First-principles data

We ran HSE06 ΔSCF on r²SCAN+rVV10 geometries on a Si atom (in a molecule with no bond to the surface; bonded to 4 O) of intact adsorbed Si(OEt)4 on amorphous SiO2 surface at a coverage of 4.1 Si-CH3 groups per nm² (surface coverage 0.69 nm⁻²) (remark: its lab check passed, but had no case like this; one small patch, and a learned potential made the glass) and found that its Si 2p3/2 core-electron binding energy (CEBE) from the adsorbate-free substrate's vacuum level on a scale anchored to one measured line is 106.92 eV and its ΔBE(Si 2p3/2) vs. the substrate peak is -1.18 eV.
When a surface Si atom (bonded to 4 N, and to O of the adsorbate; 1.7 Å below the adsorbate-free surface's top heavy atom) beside intact adsorbed MeCHO on amorphous Si3N4 with 4.3 NH2 and 4.3 NH per nm² (coverage 0.86 per nm²) is calculated with HSE06 ΔSCF on r²SCAN+rVV10 geometries (remark: its lab check passed, but had no case like this; one small patch, and a learned potential made the glass; the surface is metastable, as it has a lower form; at best metastable, as a reacted form is lower), the Si 2p3/2 core-electron binding energy (CEBE) from the adsorbate-free substrate's vacuum level on a scale anchored to one measured line is 105.44 eV and the ΔBE(Si 2p3/2) vs. the substrate peak is 0.17 eV.
When a surface Si atom (bonded to H, 4 Ni and Si; 0.2 Å above the adsorbate-free surface's top heavy atom) beside adsorbed atomic H on bare NiSi (010) substrate (Pnma axes, b < a, c) (surface coverage 0.89 nm⁻²) is calculated with r²SCAN ΔSCF on r²SCAN+rVV10 geometries (remark: its lab check passed, but had no case like this; the thin slab distorts; the surface is metastable, as it has a lower form), the Si 2p3/2 binding energy (referenced to the Fermi level, calibrated to one measured line) is 99.15 eV, the ΔBE(Si 2p3/2) vs. the substrate peak is -0.41 eV, the initial-state term of ΔEB(Si 2p3/2) relative to the substrate line is -0.51 eV and the final-state contribution to the Si 2p3/2 core-level shift relative to the substrate peak is 0.10 eV.
When a surface Si atom (bonded to 3 Si, and to Mo of the adsorbate; 0.1 Å above the adsorbate-free surface's top heavy atom) beside the adsorbed product of the step Si-H* + Mo(NtBu)2(NMe2)2 → Si-Mo(NtBu)2(NMe2)* + HNMe2 on Si(100)-(2×1):H with H–Si–Si–H dimers (surface coverage 0.85 nm⁻²) is calculated with r²SCAN ΔSCF on r²SCAN+rVV10 geometries (remark: its lab check passed, but had no case like this; the product may have lower forms), the Si 2p3/2 core-electron binding energy (CEBE) from the adsorbate-free substrate's vacuum level on a scale anchored to one measured line is 103.69 eV, the ΔBE(Si 2p3/2) vs. the substrate peak is -0.15 eV, the initial-state term of ΔEB(Si 2p3/2) relative to the substrate line is -0.15 eV and the final-state contribution to the Si 2p3/2 core-level shift relative to the substrate peak is 0.00 eV.
We ran PBEsol ΔSCF on r²SCAN+rVV10 geometries on a Si atom (in C4H12NSi; bonded to 2 H and N, and to O of the surface) of the adsorbed product of the step O-H* + SiH2(NEt2)2 → O-SiH2(NEt2)* + HNEt2 on hydroxyl-terminated α-Al2O3(0001) at a bridging OH coverage of 15.3 nm⁻² (surface coverage 0.73 nm⁻²) (remark: its lab check passed, but had no case like this; the product may have lower forms) and found that its Si 2p3/2 core-electron binding energy (CEBE) from the adsorbate-free substrate's vacuum level on a scale anchored to one measured line is 105.43 eV.
When a Si atom (in C3H7ClSi; bonded to C and Cl, and to O and Ru of the surface) of reacted Si(nPr)Cl3 (split into C3H7ClSi (on O and Ru) and 2 × Cl (on Ru)) on Ru(0001) slab with an ordered (2×2) overlayer of O adatoms in threefold hcp positions (¼ monolayer) (surface coverage 0.99 nm⁻²) is calculated with r²SCAN ΔSCF on r²SCAN+rVV10 geometries (remark: its lab check passed, but had no case like this; other products may be lower), the Si 2p3/2 binding energy (referenced to the Fermi level, calibrated to one measured line) is 100.22 eV.
When a surface Si atom (bonded to 3 Co and 3 Si, and to O of the adsorbate; 0.1 Å below the adsorbate-free surface's top heavy atom) beside intact adsorbed acetic acid on CoSi2(111) without adsorbates, its outer trilayer consisting of one Co plane between two Si planes (surface coverage 0.91 nm⁻²) is calculated with r²SCAN ΔSCF on r²SCAN+rVV10 geometries (remark: its lab check passed, but had no case like this; at best metastable, as a reacted form is lower), the Si 2p3/2 binding energy (referenced to the Fermi level, calibrated to one measured line) is 99.73 eV, the ΔBE(Si 2p3/2) vs. the substrate peak is 0.34 eV, the initial-state term of ΔEB(Si 2p3/2) relative to the substrate line is 0.33 eV and the final-state contribution to the Si 2p3/2 core-level shift relative to the substrate peak is 0.01 eV.
When a Si atom (bonded to O and 3 C) of intact adsorbed SiMe3(OEt) on bare Mo(110) (coverage 0.89 per nm²) is calculated with RPBE ΔSCF on r²SCAN+rVV10 geometries (remark: its lab check passed, but had no case like this; the hole is probably overscreened in this small cell), the Si 2p3/2 binding energy (referenced to the Fermi level, calibrated to one measured line) is 101.62 eV.
When a surface Si atom (bonded to Si and 2 Ge, and to O of the adsorbate; level with the adsorbate-free surface's top heavy atom) beside reacted EtCOOH (turned into C3H7O2 (with H from the slab, on Si)) on Si0.5Ge0.5(100)-(2×1), with one H on each dimer atom (coverage 0.82 per nm²) is calculated with PBEsol ΔSCF on r²SCAN+rVV10 geometries (remark: one random arrangement of the alloy; other products may be lower), the Si 2p3/2 core-electron binding energy (CEBE) from the adsorbate-free substrate's vacuum level on a scale anchored to one measured line is 104.81 eV and the ΔBE(Si 2p3/2) vs. the substrate peak is 0.73 eV.